First-principles data

Calculations on Ba2SrInN (P4/mmm) with r2SCAN yield a crystallographic density Dx of 4.937 g/cm^3, an average nearest-neighbor distance ⟨dNN⟩ of 2.936 Å, a c lattice constant of 5.216 Å and a mean distance between the nitrogen site and the 6 closest atoms of 2.745 Å.